{"compound": "AuCuPdSn", "space_group": "#156", "method": "SevenNet-l3i5 (machine-learned potential)", "stiffness matrix element C11 [GPa]": 88.14, "stiffness matrix element C12 [GPa]": 109.2, "stiffness matrix element C13 [GPa]": 69.90, "stiffness matrix element C33 [GPa]": 157.2, "stiffness matrix element C44 [GPa]": 20.34}
{"compound": "HfZrSe4", "space_group": "#125", "method": "DFT (PBEsol)", "remark": "doubtful: the gap is so narrow that the bands may be inverted", "hole effective mass (harmonic mean over directions) [mₑ]": 0.152}
{"compound": "PdAuSn8", "space_group": "#21", "method": "DFT (PBE)", "VRH shear modulus G [GPa]": 19.31, "E_Hill [GPa]": 51.57}
{"compound": "perovskite YCrO3", "method": "DFT (PBE)", "remark": "not the ground state; doubtful", "conduction-band effective mass [mₑ]": 2.35}
{"compound": "NiSi", "space_group": "F-43m", "method": "DFT (PBEsol)", "density of states within about 0.2 eV of the Fermi energy [states/eV per atom]": 0.473, "average vF [10⁵ m/s]": 8.577, "ΔE relative to Pmmn [meV per atom]": 800.4}
{"compound": "SrZrSi2", "space_group": "#38", "system": "-0.5% isotropic strain within the (001) plane", "method": "DFT (PBE)", "remark": "doubtful: it includes the strain energy of another functional's geometry", "elastic strain energy [meV per atom]": 2.040}
{"compound": "Ba2Ni2OS2F2", "space_group": "I4/mmm", "method": "PET-OMat-S (machine-learned potential)", "volume [Å³/atom]": 18.0}
{"compound": "zinc-blende GaN", "space_group": "F-43m", "system": "+1% uniaxial strain along [111]", "method": "RPBE", "theoretical direct gap Eg,dir [eV]": 1.747, "observed": "unstrained GaN (zincblende, F-43m): band gap = 3.23 eV (direct, modulated photoreflectance)"}